With r2SCAN+rVV10, we obtain for Cs3AsSe4(011) surface (space group Pnma) (terminated by Se over Cs) an outer atoms move out from slab middle (Se) of -0.14 Å. With DFT (r2SCAN), we obtain for Fe5Co(130) surface (space group Cmmm) (terminated by half a layer of Fe2Co over 3 Fe) a moment within spheres of topmost atoms (Fe) of 3.08 μB and a moment within spheres of topmost atoms (Co) of 2.03 μB. With r2SCAN+rVV10, we obtain for Sn2S3(100) surface (space group P21/m) (terminated by Sn over S, from the bulk band edges) an electron affinity of 4.25 eV. Experiment gives Sn2S3 (Pnma) an electron affinity of 3.56 eV (single crystal, 300 K, XPS and IPES). Calculations on YCuOSe(101) surface (space group P4/nmm) (terminated by Se over CuO, from the bulk band edges) with DFT (r2SCAN) yield an electron affinity of 3.20 eV. Calculations on a Rh_i center in RhSF (space group P3m1) (growth conditions most conducive to defect formation) with r2SCAN+rVV10 with HSE06 band edges yield a formation energy with Fermi level at valence band top (charge -3) of 8.48 eV. Calculations on HgCd3Te4(100) surface (space group P-43m) (terminated by Hg (out of HgCd) over 2 Te and, on the other side, terminated by Cd (out of HgCd) over 2 Te) with r2SCAN+rVV10 yield a mean surface energy of 0.34 J/m² and a mean tensile surface stress averaged over directions of 0.2 N/m. Calculations on a Vac_Si center in chalcopyrite BeSiAs2 (space group I-42d) (growth conditions most conducive to defect formation) with r2SCAN with HSE06 band edges (remark: further charges may be stable) yield a formation energy with Fermi level at valence band top (charge +2) of 1.93 eV, a formation energy with Fermi level at valence band top (charge +1) of 1.96 eV, a formation energy with Fermi level at valence band top (charge 0) of 2.43 eV, a formation energy with Fermi level at valence band top (charge -1) of 3.79 eV, a formation energy with Fermi level at valence band top (charge -2) of 4.94 eV and a formation energy with Fermi level at valence band top (charge -3) of 6.54 eV. With r2SCAN+U, we obtain for MnTiO4(10-1) surface (space group P21/c) (terminated by 2 O over MnTi, from the bulk band edges) an electron affinity of 6.38 eV. Calculations on pyrolusite (MnO2) with r2SCAN+U yield a net magnetic moment of 0.00 μB per atom. With hybrid DFT (HSE06), we obtain for a N_S center in AgZnPS4 (space group Pna21) (on the 4a site, fractional coordinates 0.11, 0.75, 0.33) (remark: further charges may be stable) a transition level above valence band (+1/0) of 0.14 eV, a transition level below conduction band (+1/0) of 3.26 eV, a transition level above valence band (0/-1) of 0.68 eV and a transition level below conduction band (0/-1) of 2.71 eV. With DFT (r2SCAN), we obtain for Zn2SnO4 (space group P4122) a formation energy of -1.73 eV per atom. With DFT (r2SCAN), we obtain for palmierite-type Ba3(PO4)2(01-12) surface (terminated by BaO over O, from the bulk band edges) an electron affinity of -0.41 eV. With r2SCAN+U, we obtain for bavsiite (BaVSi2O7) a formation energy of -3.07 eV per atom. Calculations on a Vac_Cu center in CuScSb2S5 (space group Cmc21) (growth conditions most conducive to defect formation) with r2SCAN+rVV10 with HSE06 band edges yield a formation energy with Fermi level at valence band top (charge 0) of 1.32 eV and a formation energy with Fermi level at valence band top (charge -1) of 1.35 eV. With PBE0, we obtain for Al_Ga–C_O in β-Ga2O3 (remark: Al_Ga–C_O(+4) has rearranged away from the named sites) a binding energy (positive if they attract) (Al_Ga(0) + C_O(+4) → Al_Ga–C_O(+4)) of -0.19 eV. Calculations on La2Zn2SbAsO2(001) surface (space group P4mm) (terminated by half a layer of Sb over La, from the bulk band edges) with DFT (r2SCAN) yield an electron affinity of 4.77 eV. With r2SCAN with HSE06 band edges, we obtain for a N_O center in Li8TaNb7O24 (space group R3) (Wyckoff position 9b at (0.15, 0.67, 0.72), most favourable chemical potential limit for the defect) a formation energy with Fermi level in mid gap of 2.32 eV. Calculations on Ca3Cu2Ge2P4 (space group P-3m1) with r2SCAN+rVV10 yield a nearest neighbours (Cu–P) of 2.26 Å, a nearest neighbours (Ge–P) of 2.55 Å and a nearest neighbours (Ca–P) of 2.92 Å. Calculations on a Mg_i center in Sr2MgSb2 (space group Cmc21) (growth conditions most conducive to defect formation) with r2SCAN+rVV10 with HSE06 band edges (remark: further charges may be stable) yield a formation energy with Fermi level in mid gap of 0.22 eV. Calculations on a H_i center in AgCuCdSiTe4 (space group I-4) (growth conditions most conducive to defect formation) with r2SCAN+rVV10 with HSE06 band edges yield a formation energy with Fermi level in mid gap of 1.57 eV. With DFT (r2SCAN), we obtain for the In_Sr + Sr_In antisite pair in Sr3In11 (space group Immm) (charge: 0) an energy to exchange two nearby atoms of 1.29 eV. With r2SCAN with HSE06 band edges, we obtain for a Vac_Na center in Na2UO2(P2O7) (space group Pna21) (on the 4a site, fractional coordinates 0.03, 0.02, 0) (remark: further charges may be stable) a unpaired electrons (charge 0) of 1 and a unpaired electrons (charge -1) of 0.00. With r2SCAN with HSE06 band edges, we obtain for interstitial Ag in ZnInGaO4 (space group R3m) a unpaired electrons (charge +3) of 2, a unpaired electrons (charge +2) of 1 and a unpaired electrons (charge +1) of 0.00. With r2SCAN with HSE06 band edges, we obtain for a Vac_Sr center in SrZr(PO4)2 (space group P-1) a zero phonon line (electron capture at charge -1) of 3.91 eV, a relaxation energy (electron capture at charge -1) of 1.46 eV, a mean phonon energy (electron capture at charge -1) of 89 meV, a lower bound on the Huang Rhys factor (electron capture at charge -1) of 16.4, a classical barrier to nonradiative capture (electron capture at charge -1) of 1.02 eV and an emission peak if radiative (electron capture at charge -1) of 2.45 eV. With r2SCAN with HSE06 band edges, we obtain for Be2SnGeP4 (space group I-4) a p type limit above valence band of -0.13 eV and a n type limit below conduction band of 0.08 eV. With DFT (r2SCAN), we obtain for Sr2Bi2O5(100) surface (space group P21/m) (terminated by O over Bi, from the bulk band edges) an ionization potential of 5.22 eV. With PBE0, we obtain for Mg_B–N_B in h-BN (space group P63/mmc) a transition level above valence band (+2/+1) of 0.63 eV, a transition level above valence band (+1/0) of 2.24 eV and a transition level above valence band (0/-1) of 3.86 eV. With r2SCAN with HSE06 band edges, we obtain for a S_As center in Ca5Ga2As6 (space group Pbam) (Wyckoff site 4h, x = 0.16, y = 0.1, z = 0.5) (remark: further charges may be stable) a transition level above valence band (+1/-1) of 0.52 eV and a transition level below conduction band (+1/-1) of 0.18 eV. Calculations on an Al_Zn center in spinel Y2ZnSe4 (growth conditions most conducive to defect formation) with r2SCAN+rVV10 with HSE06 band edges (remark: Its formation energy is below zero at every Fermi level, so either the crystal takes up this defect in bulk, or a competing phase that would limit it isn't listed) yield a formation energy with Fermi level in mid gap of -0.92 eV. Calculations on BaPd2O3(110) surface (space group I41/amd) (terminated by half a layer of Pd over BaO3) with DFT (r2SCAN) yield a surface energy of 1.25 J/m². With DFT (r2SCAN), we obtain for Hf_Al–H_i in sapphire (Al2O3) a binding energy (positive if they attract) (Hf_Al(+1) + H_i(+1) → Hf_Al–H_i(+2)) of -0.33 eV, a binding energy (positive if they attract) (Hf_Al(+1) + H_i(-1) → Hf_Al–H_i(0)) of 2.21 eV, a binding energy (positive if they attract) (Hf_Al(0) + H_i(-1) → Hf_Al–H_i(-1)) of 1.37 eV and a binding energy (positive if they attract) (Hf_Al(-1) + H_i(-1) → Hf_Al–H_i(-2)) of 0.83 eV. With DFT (r2SCAN), we obtain for interstitial Ge (Ge_i) diffusion in zinc-blende BAs (q = +2) (remark: In r2SCAN a form with the displaced host atom further from the guest, or the host further rearranged, lies up to 0.7 eV below the lowest compact form) a migration barrier (in all three dimensions) of 1.94 eV.